Relaxed structures from a DFT study of a free-standing (001) film of 6 cation layers cut from tetragonal (P42/nmc) ZrO2; indexed on a 3.6 × 3.6 × 5.2 Å cell, with 1 × (O replaced by 2 F) on each face per 26 Å² cell

They can include metastable forms, forms that only their symmetry keeps from distorting, and reference structures, such as a clean host or a free molecule. Many lattices were held, and may come from another functional. Learned potentials proposed many of the starting structures, and made any amorphous part.

A film (4 F, 22 O and 12 Zr atoms), relaxed in r2SCAN+rVV10:
38
Lattice="5.0837 0 0 0 5.0837 0 0 0 29.9" pbc="T T F"
F 0.456 3.932 7.006
O 0.165 1.414 7.276
F 3.043 4.16 7.525
Zr 1.433 0.292 8.184
Zr 4.424 2.793 8.406
O 2.783 1.641 8.86
O 0.789 3.935 9.527
O 0.4 1.378 9.855
O 3.458 3.736 10.201
Zr 1.974 2.459 10.77
Zr 4.757 4.952 11.177
O 3.21 1.149 11.674
O 1.206 3.862 12.154
O 0.803 1.34 12.506
O 3.852 4.054 12.899
Zr 2.336 0.265 13.473
Zr 0.069 2.809 13.833
O 3.659 1.495 14.426
O 1.557 3.902 14.8
O 1.23 1.344 15.152
O 4.165 3.794 15.543
Zr 2.756 2.416 16.161
Zr 0.389 4.996 16.477
O 4.303 1.505 17.176
O 1.733 3.722 17.416
O 1.731 1.172 17.782
O 4.393 4.126 18.245
Zr 0.401 2.446 18.804
Zr 2.808 5.016 19.125
O 3.961 1.56 19.931
O 1.485 3.738 19.985
O 1.445 1.252 20.371
O 3.751 4.222 21.023
Zr 2.648 2.564 21.548
Zr 0.124 0.382 21.671
O 4.111 1.702 22.542
F 1.266 3.903 22.547
F 1.575 1.354 22.894

A film (4 F, 22 O and 12 Zr atoms), relaxed in r2SCAN+rVV10:
38
Lattice="5.0837 0 0 0 5.0837 0 0 0 29.8" pbc="T T F"
F 3.755 1.823 6.993
F 1.177 2.009 7.241
O 3.561 4.297 7.557
Zr 2.485 0.693 8.207
Zr 4.796 3.054 8.417
O 1.039 4.533 8.898
O 3.84 1.479 9.531
O 1.327 1.835 9.859
O 3.988 3.909 10.205
Zr 0.23 0.322 10.79
Zr 2.775 2.583 11.183
O 1.481 4.1 11.721
O 3.879 1.092 12.162
O 1.312 1.425 12.488
O 3.777 3.584 12.868
Zr 2.38 4.984 13.488
Zr 4.951 2.253 13.816
O 1.486 3.414 14.444
O 3.671 0.898 14.814
O 1.124 0.938 15.114
O 4.116 3.318 15.565
Zr 2.377 2.287 16.145
Zr 4.926 4.97 16.439
O 1.613 3.942 17.061
O 3.654 1.239 17.445
O 1.113 1.269 17.739
O 4.184 3.952 18.239
Zr 2.386 4.974 18.776
Zr 4.992 2.321 19.103
O 1.649 3.308 19.716
O 3.725 0.945 20.059
O 1.184 0.871 20.34
O 4.172 3.288 21.019
Zr 2.476 2.121 21.505
Zr 4.95 5.041 21.665
F 1.523 3.83 22.359
O 3.546 0.876 22.61
F 1.007 1.361 22.807

A film (4 F, 22 O and 12 Zr atoms), relaxed in r2SCAN+rVV10:
38
Lattice="5.0837 0 0 0 5.0837 0 0 0 30" pbc="T T F"
F 1.231 4.787 7.01
O 3.742 0.029 7.269
F 0.964 2.193 7.557
Zr 4.854 3.834 8.177
Zr 2.363 0.831 8.414
O 3.488 2.495 8.833
O 1.217 4.446 9.534
O 3.785 4.867 9.844
O 1.468 1.756 10.252
Zr 2.705 3.288 10.764
Zr 0.206 0.477 11.192
O 4.057 2.071 11.619
O 1.294 4.005 12.175
O 3.8 4.457 12.492
O 1.027 1.326 12.982
Zr 4.873 2.912 13.457
Zr 2.338 0.054 13.861
O 3.561 1.646 14.321
O 1.251 3.589 14.844
O 3.83 4.037 15.156
O 1.52 0.897 15.679
Zr 2.743 2.489 16.139
Zr 0.207 4.714 16.543
O 4.054 1.217 17.018
O 1.28 3.17 17.508
O 3.786 3.621 17.825
O 1.024 0.471 18.381
Zr 4.875 2.065 18.808
Zr 2.375 4.338 19.237
O 3.613 0.787 19.748
O 1.295 2.76 20.156
O 3.863 3.18 20.466
O 1.593 0.048 21.167
Zr 2.717 1.712 21.586
Zr 0.226 3.792 21.823
F 4.116 0.35 22.444
O 1.338 2.514 22.731
F 3.849 2.839 22.99
